Simulation summary

amorphous Al50Mg40Si10 oxide by r2SCAN+rVV10 (remark: a learned potential made the glass) → constant-volume specific heat (harmonic approximation, 100 K) 0.257 J/g·K, constant-volume specific heat (harmonic approximation, 150 K) 0.440 J/g·K, constant-volume specific heat (harmonic approximation, 200 K) 0.597 J/g·K, constant-volume specific heat (harmonic approximation, 250 K) 0.722 J/g·K, constant-volume specific heat (harmonic approximation, 300 K) 0.820 J/g·K, constant-volume specific heat (harmonic approximation, 400 K) 0.955 J/g·K
glassy Si₇C₅₃H₄₀ (1.927 g/cm3) by r2SCAN+rVV10 (remark: a learned potential made the glass) → constant-volume specific heat (harmonic approximation, 500 K) 1.55 J/g·K, constant-volume specific heat (harmonic approximation, 600 K) 1.75 J/g·K